Ta0.95Ba0.05O2.425 glass was studied in r2SCAN (remark: a learned potential made the glass), where its static dielectric constant equals 18.946.

Within r2SCAN, Ge0.36Si0.27Te0.37 glass (remark: a learned potential made the glass) is found to have a static dielectric constant of 20.143.

Ge0.36As0.27P0.07Te0.3 glass was studied in r2SCAN (remark: a learned potential made the glass), where its static dielectric constant equals 22.550.

Ge0.29Sb0.31Te0.27Se0.13 glass was studied in r2SCAN (remark: a learned potential made the glass), where its static dielectric constant equals 32.168.

amorphous In39Ga32Sn29 oxide was studied in r2SCAN (remark: a learned potential made the glass), where its static dielectric constant equals 15.380.

SiMgOxNy glass (Si:Mg = 67:33, O:N = 61:39) was studied in r2SCAN (remark: a learned potential made the glass), where its static dielectric constant equals 7.954.

Within r2SCAN, Ta0.65Bi0.13Si0.09Te0.13O2.26 glass (remark: a learned potential made the glass) is found to have a static dielectric constant of 18.757.

amorphous Ge37As14Te29Se20 was studied in r2SCAN (remark: a learned potential made the glass), where its static dielectric constant equals 20.450.

La0.39Ti0.37Si0.24O1.805 glass was studied in r2SCAN (remark: a learned potential made the glass), where its static dielectric constant equals 19.749.

Within r2SCAN, Zr0.62Nb0.31Zn0.07O2.085 glass (remark: a learned potential made the glass) is found to have a static dielectric constant of 25.004.

SiAlCaOxNy glass (Si:Al:Ca = 70:20:10, O:N = 58:42) was studied in r2SCAN (remark: a learned potential made the glass), where its static dielectric constant equals 7.854.

SiZrBaOxNy glass (Si:Zr:Ba = 77:12:11, O:N = 53:47) was studied in r2SCAN (remark: a learned potential made the glass), where its static dielectric constant equals 9.311.